First-principles data

Formula; System; Method; Remark; Standard Gibbs energy change at 25 °C [kJ/mol]
aqueous conversion of [Cd(HO2)3(H2O)2]⁻ (distorted trigonal bipyramidal, singlet, ligand bound by 3 O, protonated at O ×3) to [Cd(HO2)2(H2O2)(OH)(H2O)]⁻ (trigonal bipyramidal, singlet, ligand bound by 2 O and 1 OH, protonated at O ×3 and coordinated O); "balanced by liquid water; ligand, in any protonation state: peroxide"; r2SCAN-D4/SMD//B3LYP-D4 with no outer waters; not checked against measurements; -3.5
aqueous conversion of [Ni(OH)3(H2O)3] (octahedral, doublet) to [Ni(OH)3(H2O)2] (trigonal bipyramidal, quartet); balancing H2O in the liquid state; ωB97M-V/SMD//B3LYP-D4 with no outer waters; not checked against measurements; 6.8
aqueous conversion of [Co(C2H5O7P2)(H2O)4]⁻ (octahedral, quartet, ligand bound by 2 phosphoryl O, protonated at alcohol O and phosphoryl O) to [Co(C2H5O7P2)(H2O)3]⁻ (octahedral, quartet, ligand bound by 3 phosphoryl O, protonated at alcohol O and phosphoryl O); "balanced by liquid water; ligand, in any protonation state: 1-hydroxyethane-1,1-diphosphonate"; PBE0-D3(BJ)/SMD//B3LYP-D4 with no outer waters; not checked against measurements; 7.8
aqueous conversion of [TiO(C4H2O4)(H2O)3] (distorted octahedral, singlet, ligand bound by 2 carboxyl O) to [TiO(C4H2O4)(H2O)2] (square pyramidal, singlet, ligand bound by 2 carboxyl O); "balanced by liquid water; ligand, in any protonation state: maleate"; r2SCAN-D4/SMD//B3LYP-D4 with no outer waters; not checked against measurements; 8.6
aqueous conversion of [CoCl(OH)(H2O)3] (trigonal bipyramidal, quartet) to [CoCl(OH)(H2O)2] (tetrahedral, quartet); balancing H2O in the liquid state; LC-ωPBE-D3(BJ)/SMD//B3LYP-D4 with no outer waters; not checked against measurements; -7.2
aqueous conversion of [Ce(C6H4O2)(H2O)7]⁺ (tricapped trigonal prismatic, doublet, ligand bound by 2 phenolic O) to [Ce(C6H4O2)(H2O)5]⁺ (capped trigonal prismatic, doublet, ligand bound by 2 phenolic O); "balanced by liquid water; ligand, in any protonation state: catecholate"; PBE0-D3(BJ)/SMD//B3LYP-D4 with no outer waters; not checked against measurements; -17.4
aqueous-phase transformation of the distorted octahedral complex [ReO3Cl(H2O)2] into the trigonal bipyramidal complex [ReO3Cl(H2O)] (both singlets); balancing H2O in the liquid state; PBE0-D3(BJ)/SMD//B3LYP-D4 with no outer waters; not checked against measurements; -0.6
aqueous conversion of [Ni(SO4)2(H2O)4]²⁻ (octahedral, triplet, ligand bound by 2 sulfuryl O) to [Ni(SO4)2(H2O)3]²⁻ (octahedral, triplet, ligand bound by 3 sulfuryl O); "balanced by liquid water; ligand, in any protonation state: sulfate"; r2SCAN-D4/SMD//B3LYP-D4 with no outer waters; not checked against measurements; 10.4
aqueous conversion of [Ru(P2O7)(H2O)4]⁻ (octahedral, doublet, ligand bound by 2 phosphoryl O) to [Ru(HP2O7)(OH)(H2O)3]⁻ (octahedral, doublet, ligand bound by 2 phosphoryl O, protonated at phosphoryl O); "balanced by liquid water; ligand, in any protonation state: pyrophosphate"; ωB97M-V/SMD//B3LYP-D4 with 12 explicit outer waters and a learned potential's vibrations; "not checked against measurements; unsure by about 10 kJ/mol"; 25.0
aqueous conversion of [Co(C3H4N2)(OH)(H2O)4]⁺ (octahedral, quartet, ligand bound by 1 ring N, protonated at ring N) to [Co(C3H4N2)(OH)(H2O)3]⁺ (trigonal bipyramidal, quartet, ligand bound by 1 ring N, protonated at ring N); "balanced by liquid water; ligand, in any protonation state: imidazole"; LC-ωPBE-D3(BJ)/SMD//B3LYP-D4 with no outer waters; not checked against measurements; -3.1
aqueous conversion of [Ca(HO2)(OH)(H2O)5] (distorted pentagonal bipyramidal, singlet, ligand bound by 1 OH, protonated at coordinated O) to [Ca(HO2)(OH)(H2O)4] (pentagonal bipyramidal, singlet, ligand bound by 1 O and 1 OH, protonated at coordinated O); "balanced by liquid water; ligand, in any protonation state: peroxide"; LC-ωPBE-D3(BJ)/SMD//B3LYP-D4 with no outer waters; not checked against measurements; -3.9
the aqueous conversion of [MoOF4(H2O)]⁻ (distorted octahedral, doublet) to [MoOF4]⁻ (square pyramidal, doublet); balanced by liquid water; LC-ωPBE-D3(BJ)/SMD//B3LYP-D4 with no outer waters; not checked against measurements; 0.7